PBEsol run on rhombohedral SiGe (0001) surface (space group R-3m), hydrogen-terminated film, 12.8 Å thick finished: centre-to-centre vertical distance between the film's highest and lowest atoms other than hydrogen = 10.26 Å, smallest separation between two non-hydrogen atoms = 2.342 Å